Calculated properties

We ran r2SCAN on antiperovskite La3PbC and found that its atomic volume is 28.8 Å³/atom.
We ran r²SCANh on Zn5SeS4 (I-4m2) and found that its static dielectric constant κ is 8.4.
When stannite Cu2ZnGeS4 (I-42m) (temperature: 300, bands: hse06, carriers: electrons, doping: 19) is calculated with r²SCAN's bands fitted to HSE06's (with spin-orbit coupling), the band gap used in the calculation (HSE06 with spin-orbit coupling) is 1.70 eV.
We ran r²SCAN's bands fitted to HSE06's (with spin-orbit coupling) on chalcopyrite CdGeP2 (I-42d) and found that its band gap used in the calculation (HSE06 with spin-orbit coupling) is 1.68 eV.